Crystal, Symmetry, Case, Method, Remark, Result
trigonal tellurium, -, T = 300 K, r2SCAN+rVV10, -, "median phonon group velocity (heat-carrying modes, κ_max direction) 1.4 km s⁻¹; median lifetime of the phonons responsible for heat conduction along the easiest heat-flow direction 17 ps"
UO3, Pm-3m, -, r²SCAN, has imaginary modes, minimum phonon frequency (negative if imaginary) -298 cm-1; frequency of the highest phonon mode 861 cm-1; highest longitudinal-optic mode frequency at the Brillouin zone centre 798 cm-1